{"formula": "ordered GaTe0.5Se0.5", "sg": "P6_3mc, hexagonal", "case": "Sb at the Te position (SbTe), +0.8% biaxial strain in the (0001) plane, 1/8 doping", "xc": "rev-vdW-DF2", "remark": "doubtful", "c lattice constant [Å]": 16.26}
{"formula": "r-BN", "case": "O at the N position (ON), site fraction 1/32", "xc": "r²SCAN+rVV10", "remark": "doubtful", "c lattice constant [Å]": 9.629}
{"formula": "Pt2Si", "sg": "P31m, trigonal", "case": "Ca at the Pt position (CaPt) (4-fold site), site fraction 1/18", "xc": "DFT (PBEsol)", "c lattice constant [Å]": 3.748, "average bond length at the dopant site (4 nearest neighbors) [Å]": 3.058, "change in cell volume per atom [%]": 6.101}
{"formula": "KGeCl3", "sg": "P21/m", "xc": "hybrid DFT (HSE06)", "remark": "doubtful: two programs disagree under PBEsol", "c lattice constant [Å]": 8.106}
{"formula": "Ge2As2Te5", "sg": "P-3m1, trigonal", "case": "Pb at the Te position (PbTe) (next to 3 As), with 20% lead", "xc": "r²SCAN+rVV10", "remark": "doubtful: two programs disagree under rev-vdW-DF2", "c lattice constant [Å]": 16.69}
{"formula": "MnHgC4N4Se4", "sg": "I-4, tetragonal", "case": "Si at the C position (SiC), site fraction 1/8", "xc": "DFT (PBEsol)", "c lattice constant [Å]": 4.623, "⟨dNN⟩ at the dopant site [Å]": 1.595, "change in cell volume per atom [%]": 0.193}
{"formula": "PbSn2Se2Te", "sg": "P3m1", "case": "Sb substituting for Sn (next to 3 Se and 3 Te), 1 in 8", "xc": "DFT (r2SCAN)", "remark": "doubtful: the cells may differ in a second way, such as a distortion that only some of them made, so their differences needn't come from the stated change", "c lattice constant [Å]": 10.79, "average bond length at the dopant site (6 nearest neighbors) [Å]": 3.088}
{"formula": "KSn2I5", "sg": "Fmmm, orthorhombic", "xc": "DFT (r2SCAN)", "c lattice constant [Å]": 15.85}
{"formula": "Ag2ZnCl4", "sg": "I-4, tetragonal", "xc": "DFT (r2SCAN)", "remark": "doubtful", "c lattice constant [Å]": 10.96}
{"formula": "Ruddlesden-Popper Ba2ZrO4", "sg": "I4/mmm, tetragonal", "case": "S at the O position (SO) (next to 2 Zr), site fraction 1/20", "xc": "hybrid DFT (HSE06)", "c lattice constant [Å]": 13.40, "average bond length at the dopant site (2 nearest neighbors) [Å]": 2.478, "change in cell volume per atom [%]": 4.265}
{"formula": "La3O4At", "sg": "P4/mmm, tetragonal", "case": "Se at the O position (SeO), site fraction 1/16", "xc": "DFT (r2SCAN)", "c lattice constant [Å]": 10.04, "average bond length at the dopant site (4 nearest neighbors) [Å]": 2.781, "change in cell volume per atom [%]": 4.584}
{"formula": "NiSi", "sg": "Pmmn, orthorhombic", "case": "Zn at the Si position (ZnSi), site fraction 1/16", "xc": "DFT (r2SCAN)", "c lattice constant [Å]": 4.691, "average bond length at the dopant site (10 nearest neighbors) [Å]": 2.516, "change in cell volume per atom [%]": 0.532}
{"formula": "BaAgO2", "sg": "P4/mmm, tetragonal", "xc": "DFT (r2SCAN)", "remark": "doubtful", "c lattice constant [Å]": 3.662}
{"formula": "BaSb₂B₂O₇", "sg": "R32, No. 155", "case": "Zn on the B site, on 1 of 6 sublattice sites", "xc": "DFT (r2SCAN)", "c lattice constant [Å]": 22.57, "average bond length at the dopant site (4 nearest neighbors) [Å]": 1.927, "change in cell volume per atom [%]": 2.519}
{"formula": "RuPdSi4", "sg": "R-3m, rhombohedral", "case": "Al at the Si position (AlSi) (4-fold site), with 25% aluminum", "xc": "DFT (r2SCAN)", "remark": "doubtful", "c lattice constant [Å]": 20.18}
{"formula": "Al2B6N5P3", "sg": "P3m1, trigonal", "case": "S at the P position (SP) (site 1 of 3), with 16.7% sulfur", "xc": "DFT (r2SCAN)", "remark": "doubtful", "c lattice constant [Å]": 19.68}